wurtzite gallium nitride (P6$_{3}$mc), native N interstitial (N$_{\mathrm{i}}$), charge +2, spin 1/2, about C1 symmetry, nucleus: Ga with 4 N at 1.88 to 2.05 Å, 2.7 Å from the atom with the most spin | r2SCAN on HSE06 geometries (remark: the isotropic part lacks core polarization; in a test radical the isotropic part was over 25% off the all-electron value) | isotropic hf interaction constant a of ⁶⁹Ga 90.1 MHz | ⁶⁹Ga anisotropic hyperfine parameter b (A∥ = a + 2b) 20.9 MHz